Computed values

Formula & System & Theory & Remark & Quadrupole coupling C_Q of ⁶⁷Zn [MHz] & Field-gradient asymmetry η \\
\hline
amorphous InGaZnO4 cooled from the melt at 270 K/ps & Zn atom (neighbours O at 1.99, 2.00 and 2.17 Å; H at 1.73 Å; nearest metal Zn at 2.72 Å; 1.73 Å from the defect) at an O vacancy holding one H (charge -1; as H on metal; the missing O was bonded to 2 In and 2 Zn; nearest metals Zn at 1.8 Å, In at 2.1 Å, Zn at 2.1 Å, In at 2.4 Å and Ga at 3.3 Å) & HSE06 on r2SCAN geometries & such values missed their lab check; a learned potential made the glass; it may ionize in a larger cell; metals trap two of the electrons, and in HSE06 such forms are almost never as stable as charge +1 & 18.8 & 0.64 \\